Calculated properties

The band of the Si-Cl stretch of Cl bonded to Si (4 modes per cell) on Si0.5Ge0.5(100)-(2×1), with one Cl on each dimer atom (1.2 nm² cell) was studied in rev-vdW-DF2 (remark: not checked against measurements; one random arrangement of the alloy), where its infrared intensity (per cell, field normal to the surface) equals 52 km/mol. the reaction Ni(iPr-dad)2* → Ni(CH3CH(CH3)NCHCHNC(CH3)CH3)(iPr-dad)* + H* on Ni/Si-terminated NiSi(111) precovered with 2.6 H per nm² (1.54 nm² cell, iPr-dad: 1,4-diisopropyl-1,4-diazabutadiene) was studied in harmonic transition-state theory on rev-vdW-DF2 (remark: this method missed its lab check on clean surfaces' barriers; may be too fast, as any rise to the separated fragments isn't counted), where its log10 of the forward rate constant in s⁻¹ (200 °C) equals 9.3, its log10 of the forward rate constant in s⁻¹ (300 °C) equals 9.9 and its log10 of the forward rate constant in s⁻¹ (400 °C) equals 10.3. Within r²SCAN, a defect pair of substitutional F on the O site and substitutional Al on the Y site in cubic yttrium(III) oxide (charge -1, C1 symmetry, local vibrational mode: the 2nd highest of 2) (remark: its lab check passed, but had no case like this; the structure may be metastable in r2SCAN; may lie within the host's longitudinal optical band) is found to have an isotope shift of the harmonic wavenumber (¹⁸O in place of ¹⁶O at an O 1.82 Å from the defect's Al) of -16.4 cm-1. An ordered monolayer of the thiol C10H5F17S (R-SH → RS* + ½ H2, R = 1H,1H,2H,2H-perfluorodecyl) on bare CoSi2(111), ending in a Si-Co-Si trilayer (molecular coverage 2.34 nm⁻², 2 per periodic cell) was studied in BEEF-vdW on rev-vdW-DF2 geometries (remark: not checked against measurements), where its reaction energy per molecule (from the uncoated surface and the gas, negative if favourable) equals -1.99 eV and its work function of the uncoated surface equals 5.37 eV. Within rev-vdW-DF2//r2SCAN+rVV10, a neutral Al atom on Ge's site in Ge(001)-(2×1):H (in-plane supercell area 1.28 nm²) (remark: r2SCAN+rVV10 missed its lab check) is found to have a segregation energy from the ninth atomic layer to the top atomic layer (negative if favourable) of 0.03 eV, a segregation energy from the ninth atomic layer to the second atomic layer (negative if favourable) of 0.09 eV, a segregation energy from the ninth atomic layer to the third atomic layer (between the dimer rows) (negative if favourable) of -0.17 eV, a segregation energy from the ninth atomic layer to the third atomic layer (under a dimer row) (negative if favourable) of 0.30 eV, a segregation energy from the ninth atomic layer to the fourth atomic layer (between the dimer rows) (negative if favourable) of -0.04 eV and a segregation energy from the ninth atomic layer to the fourth atomic layer (under a dimer row) (negative if favourable) of 0.18 eV. Within r²SCAN, h-BN-like Al0.75Sc0.25N with 6.25% Si and 2.08% compensating vacancies on the cation sublattice, constrained to be planar (epitaxially strained to the (0001) plane of the wurtzite phase at +3% biaxial strain, single Al32Sc12Si3N48 SQS) (remark: not checked against measurements) is found to have an energy relative to the wurtzite film of 130.4 meV per formula unit. Within r²SCAN, diffusion of the Mo self-interstitial along the coincidence interface of tetragonal MoSi2(110) with Ti-terminated TiN(111) (commensurate 4:9 interface supercell, rotated 0.1°, TiN strained 0.9%/0.6%) (remark: this method missed its lab check; an idealized interface; may depend on the cell's width; the defect's lowest form includes an antisite, and might come apart; a path might leave an antisite behind) is found to have a migration barrier (along [-111]) of 2.18 eV, a migration barrier (in the plane, perpendicular to [-111]) of 2.18 eV, a migration barrier in the easiest direction minus the bulk's of 0.79 eV and a migration barrier in the easiest direction minus the bulk's, plus the segregation energy of -2.05 eV. Within HSE06 ΔSCF on r2SCAN geometries, a Ga atom (with a share of the trapped electrons; neighbours O at 1.85, 1.92 and 1.97 Å; nearest metal Ga at 2.37 Å; 1.68 Å from the defect) at an O vacancy (charge 0; the missing O was bonded to 3 Ga; nearest metals Ga at 1.6 Å, Ga at 1.7 Å, Zn at 3.4 Å, Zn at 3.4 Å and Ga at 3.5 Å) in amorphous Ga-Zn mixed oxide with a molar Ga-to-Zn ratio of 2:1 (remark: not checked against measurements; a learned potential made the glass; includes a lasting rearrangement of the glass) is found to have a core-level Ga 2p binding-energy shift (relative to its element's mean in the defect-free film) of -0.24 eV. Within HISS, N on Si's site near the interface of HfO2 on Si(001) (1.8 Å into the Si from interface 1, the upper (001) face of Si against HfO2) (remark: one site in one model; a metastable level in HSE06; includes a wider rearrangement of the stack; the same calculation in HSE06 missed its lab check) is found to have a transition level above valence band of Si (+1/0) of 0.28 eV. a single chromium atom on the (110) face of tantalum was studied in r2SCAN+rVV10, where its distance to the nearest Ta atom (at the easiest hop's saddle) equals 2.65 Å, its height above the clean surface's outermost atom (at the easiest hop's saddle) equals 2.15 Å, its Bader charge (at the easiest hop's saddle) equals 0.09 e and its magnitude of its Hirshfeld spin moment (at the easiest hop's saddle) equals 4.22 μB. Within G0W0@ωB97X-D3(BJ)//ωB97X-D3(BJ), gaseous AsMe2 (name: dimethylarsenic) (remark: not checked against measurements) is found to have a binding energy of occupied level 1 (counted from the highest, with levels of like energy grouped) of 8.1 eV, a binding energy of occupied level 2 (counted from the highest, with levels of like energy grouped) of 9.5 eV, a binding energy of occupied level 3 (counted from the highest, with levels of like energy grouped) of 9.9 eV, a binding energy of occupied level 4 (counted from the highest, with levels of like energy grouped) of 11.4 eV, a binding energy of occupied level 5 (counted from the highest, with levels of like energy grouped) of 14.1 eV and a binding energy of occupied level 6 (counted from the highest, with levels of like energy grouped) of 14.8 eV. Within optB88-vdW//rev-vdW-DF2, the reaction Ta(NH2)Cp(CO)2* → Ta(NH2)Cp(CO)* + CO* on N-terminated ε-TaN(10-11) (remark: this method puts whole depositions too far uphill) is found to have a reaction energy (each species adsorbed separately) of -0.52 eV. F on N's site next to In on Ga's site in wurtzite GaN (space group P63mc) (charge +1, spin 1/2, about Cs symmetry, nucleus: N with 3 Ga at 1.92 to 1.93 Å and 1 In at 2.12 Å, 2.12 Å from the atom with the most spin, mean of 2 alike) was studied in HSE06 (remark: this charge is never the stable one), where its principal ¹⁴N hyperfine value (smallest in size) equals 15.1 MHz, its principal ¹⁴N hyperfine value (middle in size) equals 15.2 MHz, its principal ¹⁴N hyperfine value (largest in size) equals 24.0 MHz and its core-polarization part of the isotropic ¹⁴N hyperfine coupling equals -2.65 MHz. Within r2SCAN+rVV10, the band of the O-H stretch of weakly hydrogen-bonded OH bonded to Si (the lower in wavenumber of 2 such; 2 modes per cell) at the reacting site before the step O-H* + Mo(NMe2)4 → O-Mo(NMe2)3* + HNMe2 on SiO2(101) (α-cristobalite, 4.9 single silanols/nm²) (1.6 nm² per periodic cell) is found to have a mean length of the stretching bonds of 0.968 Å, a Cartesian force constant between the bond's two atoms (along the bond) of 47.1 eV/Å² and a hydrogen-bond length from H to O of 2.30 Å. an unsupported 6-cation-layer Hf0.5Zr0.5O2 (001) slab cleaved from the antipolar Pbca phase (indexed on a 10.0 × 5.2 × 5.1 Å cell, Hf and Zr in alternate planes, bare, doped with 1 Ge for Hf per 53 Å² cell, dopants in the outermost cation layer) was studied in r2SCAN on r2SCAN+rVV10 geometries (remark: not checked against measurements), where its solution energy (taking up rutile GeO2 and giving off monoclinic HfO2) equals -0.225 eV per Ge and its change on doping in the vacuum-level step (face near the dopants minus far face) equals 0.23 eV. Within ωB97M-V//ωB97X-D3(BJ), the gas-phase abstraction reaction of F atoms with Ga(C2H5)3 to give Ga(CH3CH)(C2H5)2 and HF (remark: this method missed its lab check on activation energies; the saddle lies below the separated products) is found to have an activation enthalpy at 298 K (from separated reactants, doublet path) of -182.9 kJ/mol. Within rev-vdW-DF2, the band of the antisymmetric N-H stretch of weakly hydrogen-bonded NH2 bonded to Si (2 modes per cell) at the reacting site after the step N-H* + SiPh(OMe)3 → N-SiPh(OMe)2* + MeOH on β-Si3N4(0001) with NH2 and NH coverages of 6.0 and 6.0 nm⁻² (1.5 nm² per periodic cell) (remark: the product may have lower forms) is found to have a mean length of the stretching bonds of 1.021 Å. A surface O atom (bonded to 2 H and Hf; donating 2 H bonds to Cl; 0.2 Å above the adsorbate-free surface's top heavy atom) beside intact adsorbed WCl6 on amorphous HfO2 with 6.7 OH per nm² (coverage 0.84 per nm²) was studied in r2SCAN+rVV10 (remark: one small patch, and a learned potential made the glass; at best metastable, as a reacted form is lower; a bond of the surface opens), where its shortest bond length O-H equals 0.99 Å, its longest bond length O-H equals 1.00 Å, its bond length O-Hf equals 2.16 Å and its shortest hydrogen-bond length from H to its acceptor (donated to Cl) equals 1.97 Å. Within PBE0-D3(BJ)//ωB97X-D3(BJ), the gas-phase reaction WO(NH2)3F + NH3 → WO(NH2)4 + HF (remark: the same calculation in ωB97M-V missed its lab check on activation energies; the saddle lies below the separated products) is found to have an activation enthalpy at 298 K (from separated reactants, singlet path) of 62.8 kJ/mol. Within r²SCAN, a Zn atom (bonded to 4 O; 3.08 Å from the defect) at interstitial H (charge +1; as a hydroxyl; nearest metals Ga at 2.4 Å, Zn at 2.6 Å, Ga at 2.7 Å, Ga at 2.9 Å and Zn at 3.0 Å) in amorphous oxide with a metal composition of In:Ga:Zn = 1:3:2 (remark: not checked against measurements; a learned potential made the glass; without the cell's charged background, about 0.2 eV higher per unit of positive charge; with the core hole its sign may differ) is found to have an initial-state Zn 1s binding-energy shift (relative to its element's mean in the defect-free film) of -0.48 eV and an initial-state Zn 1s binding-energy shift (relative to the same atom without the defect) of 0.02 eV. H abstraction from CH3CH2OH* forming CH3CH2O* and H* on Ru(0001) functionalized with 2.5 acac per nm² (1.59 nm² cell, acac: acetylacetonate) was studied in r2SCAN+rVV10//rev-vdW-DF2 (remark: the same calculation in rev-vdW-DF2 missed its lab check on clean surfaces' barriers; the barrier may be too high, as the path starts above the reactants' lowest state), where its activation barrier from the adsorbed reactant equals 1.00 eV. Sc-doped Pbcn Hf0.75Zr0.25O2 (6.25 cat.% Sc) with compensating O vacancies on 1.56% of O sites (fully relaxed, single Hf23Zr7Sc2O63 SQS) was studied in r2SCAN+rVV10, where its mean Bader charge of Sc equals 2.12 e, its mean Bader charge of Hf equals 2.73 e, its mean Bader charge of Zr equals 2.69 e and its mean Bader charge of O equals -1.36 e. Within rev-vdW-DF2, atomic H on the (110) facet of RuSi in the CsCl structure, Ru/Si-terminated, precovered with 6.2 N per square nanometre (slab cell with a surface area of 0.97 nm²) (remark: this method missed its lab check on clean surfaces; the surface itself rearranges) is found to have a formation energy (against H2(g)) of -0.14 eV and a change in adsorption energy from the clean surface (positive if weaker) of 0.08 eV. Within r2SCAN + one-dimensional multiphonon theory with HSE06 coupling, substitutional Cr on the Mg site in magnesium monoxide (space group Fm-3m) (μ_tot(q = +1) = 3 μB, μ_tot(q = 0) = 4 μB) (remark: from an extrapolated curve; such values missed their lab check badly, and real capture can be far faster) is found to have a direct multiphonon capture cross-section at 300 K (electron capture at charge +1) of 2.7e-14 cm².